Simulation summary

When AlCu6Co [R-3m, No. 166] is calculated with HSE06 (remark: doubtful: it includes the strain energy of another functional's geometry), the formation energy is -0.05 eV/atom.
We ran MACE-MPA-0 (machine-learned potential) on NbB3 [C2/c] and found that its formation energy is -0.52 eV/atom.